Simulation summary

Q: What does HSE06 on r²SCAN geometries give for a Zn atom (bonded to 4 O; to 5 O without the defect; 3.61 Å from the defect) at interstitial H (charge -1; as a hydroxyl; nearest metals Ga at 2.4 Å, In at 2.6 Å, In at 2.8 Å, Ga at 2.8 Å and In at 2.8 Å) in a-InGaZnO$_{4}$ at a low density of 5.53 g/cm³ (remark: such values missed their lab check; a learned potential made the glass; the structure isn't a minimum in HSE06; metals trap two of the electrons, and in HSE06 such forms are almost never as stable as charge +1; includes a lasting rearrangement of the glass)?
A: The quadrupole coupling C_Q of ⁶⁷Zn is 13.1 MHz.